{"compound": "2H-MoTe2 (P63/mmc) with a substitutional P_Te density of 4.1×10²⁰ cm⁻³ (1.56% of the Te sublattice)", "system": "periodically doped bulk layered solid, neutral dopants, cell held at the pristine r2SCAN+rVV10 size and shape, no spin-orbit interaction", "method": "LAK on r2SCAN+rVV10 geometries", "remark": "not checked against measurements; the valence band edge is ill-defined", "calculated mean in-gap impurity-band position ⟨EIB⟩ − E_VBM (minority spin) [eV]": 0.29, "calculated lower edge of the minority-spin impurity band in the gap relative to the VBM [eV]": 0.26, "calculated energy above Ev of the top of the minority-spin impurity band in the band gap [eV]": 0.31, "fractional occupancy of the in-gap impurity band in the minority-spin channel [%]": 0.0, "proportion of the impurity-induced minority-spin gap states residing on phosphorus [%]": 15, "weight of the minority-spin in-gap impurity band on the neighbors of P [%]": 20}
{"compound": "β-phase Si3N4 (0001) surface with areal densities of 6.0 NH2/nm² and 6.0 NH/nm²", "system": "band of the Mo-N stretch of N bonded to Mo and Si (mixed with the Si-N stretch of N bonded to Mo and Si; twist of NH2 bonded to two Si; one mode per cell) at the reacting site before the step N-MoF5* + N2H4 → N-MoF4(NHNH2)* + HF (earlier: MoF6 binds at N-H and loses F as HF; one surface proton had also moved), in-plane cell area of 1.5 nm²", "method": "r2SCAN+rVV10", "remark": "such values missed their lab check in r2SCAN+rVV10", "harmonic vibrational frequency [cm-1]": 1108}